TcRe in No. 51 was studied in phonons alone in PBEsol, at 300 K, where its electron λ_mfp(300 K) equals 4.5 nm. Within hybrid DFT (HSE06), NaKS2O3 in No. 164 is found to have a net spin moment of 0.00 μB per atom.